Simulation summary

single rhodium solute atom on a substitutional site 1.9 Å below the (100) surface of palladium by RPBE on rescaled rev-vdW-DF2 geometries (remark: the same calculation in rev-vdW-DF2 missed its lab check on pure metals) → substitution energy (Rh taken from solid Rh, Pd returned to solid Pd) 0.27 eV, segregation energy (from the like site 3.9 Å deep, negative if this site is favored) 0.01 eV
V substituting for Ta in amorphous Ta40W35Si25, averaged over sites by r²SCAN (remark: not checked against measurements; a learned potential made the glass; only 2 sites gave a value) → substitution energy (against bulk V and bulk Ta) 0.01 eV
Ge on Zr's site in amorphous Ru50Zr50, mean over sites by RPBE on r2SCAN geometries (remark: not checked against measurements; a learned potential made the glass; only 1 site gave a value) → substitution energy (against bulk Ge and bulk Zr) 0.79 eV
Mg substituting for one Co atom in the top layer of Co/Si-terminated CoSi2(110), Mg moves off-site on relaxation by r2SCAN+rVV10 on rescaled rev-vdW-DF2 geometries (remark: the same calculation in rev-vdW-DF2 missed its lab check on pure metals) → substitution energy (Mg taken from solid Mg, Co returned to ferromagnetic solid Co) 0.41 eV, segregation energy (from the like site 3.8 Å deep, negative if this site is favored) -2.83 eV
(100) face of molybdenum with one niobium atom incorporated substitutionally in its first atomic layer by r2SCAN+rVV10 on rescaled rev-vdW-DF2 geometries (remark: the same calculation in rev-vdW-DF2 missed its lab check on pure metals; a whole plane shifted sideways, so it may depend on the slab's size) → substitution energy (Nb taken from solid Nb, Mo returned to solid Mo) -0.56 eV, segregation energy (from the like site 4.6 Å deep, negative if this site is favored) -0.34 eV
single Ge-for-Si substitution 5.0 Å under the mixed Si–Ti termination of TiSi(210), axes b < c < a by RPBE on rescaled rev-vdW-DF2 geometries (remark: the same calculation in rev-vdW-DF2 missed its lab check on pure metals) → substitution energy (Ge taken from solid Ge, Si returned to solid Si) 0.46 eV
single Mg-for-Ni substitution 5.0 Å under the mixed Ni–Si termination of NiSi(010), b < a < c setting by BEEF-vdW on rescaled rev-vdW-DF2 geometries (remark: the same calculation in rev-vdW-DF2 missed its lab check on pure metals) → substitution energy (Mg taken from solid Mg, Ni returned to ferromagnetic solid Ni) 2.45 eV
Rh in place of one Ru atom in the top plane of the Ru(0001) surface by RPBE on rescaled rev-vdW-DF2 geometries (remark: the same calculation in rev-vdW-DF2 missed its lab check on pure metals) → substitution energy (Rh taken from solid Rh, Ru returned to solid Ru) -0.28 eV, segregation energy (from the like site 4.2 Å deep, negative if this site is favored) -0.24 eV
Pd_Nb in NbSi2(10-12) (Si-terminated, site depth 4.1 Å) by RPBE on rescaled rev-vdW-DF2 geometries (remark: the same calculation in rev-vdW-DF2 missed its lab check on pure metals) → substitution energy (Pd taken from solid Pd, Nb returned to solid Nb) 1.72 eV
Li_W in a-Ni55W45, averaged over sites by r²SCAN (remark: not checked against measurements; a learned potential made the glass; only 1 site gave a value) → substitution energy (against bulk Li and bulk W) 1.02 eV
B_Ta in a-Ta75Si25, averaged over sites by PBEsol on r2SCAN geometries (remark: not checked against measurements; a learned potential made the glass) → substitution energy (against bulk B and bulk Ta) 0.90 eV
single iridium solute atom on a substitutional site 1.8 Å below the (100) surface of rhodium by rev-vdW-DF2 (remark: this method missed its lab check on pure metals) → substitution energy (Ir taken from solid Ir, Rh returned to solid Rh) -0.10 eV, segregation energy (from the like site 3.7 Å deep, negative if this site is favored) -0.03 eV
Cu in place of one Ni atom 1.4 Å below the Al-terminated NiAl(100) surface by rev-vdW-DF2 (remark: this method missed its lab check on pure metals; the clean slab may be magnetic) → substitution energy (Cu taken from solid Cu, Ni returned to ferromagnetic solid Ni) 0.88 eV
one Pd atom replacing one Si atom 1.9 Å under the Si-terminated (011) face of PtSi, b < a < c setting by BEEF-vdW on rescaled rev-vdW-DF2 geometries (remark: the same calculation in rev-vdW-DF2 missed its lab check on pure metals) → substitution energy (Pd taken from solid Pd, Si returned to solid Si) 1.00 eV, segregation energy (from the like site 5.1 Å deep, negative if this site is favored) 0.17 eV
B_Ta in a-Ru37Ta37N26, averaged over sites by r²SCAN (remark: not checked against measurements; a learned potential made the glass; only 2 sites gave a value) → substitution energy (against bulk B and bulk Ta) 2.02 eV
Y on Ta's site in amorphous Ir45Ta55, mean over sites by r²SCAN (remark: not checked against measurements; a learned potential made the glass; only 2 sites gave a value) → substitution energy (against bulk Y and bulk Ta) 1.89 eV
Nb in place of one Ni atom 1.7 Å below the ferromagnetic Ni(100) surface by r2SCAN+rVV10 on rescaled rev-vdW-DF2 geometries (remark: the same calculation in rev-vdW-DF2 missed its lab check on pure metals) → substitution energy (Nb taken from solid Nb, Ni returned to ferromagnetic solid Ni) -0.54 eV, segregation energy (from the like site 5.2 Å deep, negative if this site is favored) -0.18 eV
K_Ru in a-Ru37Ta37N26, averaged over sites by r²SCAN (remark: not checked against measurements; a learned potential made the glass; only 2 sites gave a value) → substitution energy (against bulk K and bulk Ru) 4.58 eV
V substituting for Ta in amorphous Ta39Al14N47, averaged over sites by PBEsol on r2SCAN geometries (remark: not checked against measurements; a learned potential made the glass) → substitution energy (against bulk V and bulk Ta) 0.35 eV
Sb_Ru in a-Ru80P20, averaged over sites by r²SCAN (remark: not checked against measurements; a learned potential made the glass) → substitution energy (against bulk Sb and bulk Ru) 0.24 eV
Mo/Si-terminated tetragonal MoSi2(110) with one Mo atom at 0.1 Å depth replaced by In, In moves off-site on relaxation by RPBE on rescaled rev-vdW-DF2 geometries (remark: the same calculation in rev-vdW-DF2 missed its lab check on pure metals) → substitution energy (In taken from gaseous InH3 minus 3/2 H2, Mo returned to solid Mo) -0.25 eV, segregation energy (from the like site 4.6 Å deep, negative if this site is favored) -3.66 eV
Zr_Ti in a-Ru50Ti50, averaged over sites by PBEsol on r2SCAN geometries (remark: not checked against measurements; a learned potential made the glass; only 1 site gave a value) → substitution energy (against bulk Zr and bulk Ti) 0.50 eV
Hf_Ni in a-Ni50Ta50, averaged over sites by PBEsol on r2SCAN geometries (remark: not checked against measurements; a learned potential made the glass; only 2 sites gave a value) → substitution energy (against bulk Hf and bulk Ni) 1.10 eV
Si_W in a-W39Si23N38, averaged over sites by PBEsol on r2SCAN geometries (remark: not checked against measurements; a learned potential made the glass) → substitution energy (against bulk Si and bulk W) 0.14 eV